Simulation summary

* KHCl2 (No. 140): r2SCAN+rVV10 energy above hull 0.0 meV/atom, cohesive energy 2.97 eV/atom, density 2.04 g/cm³
* YAl2Sn2 (Cmcm): DFT-r2SCAN permittivity at 633 nm (ε1) -19, permittivity at 633 nm (ε2) 28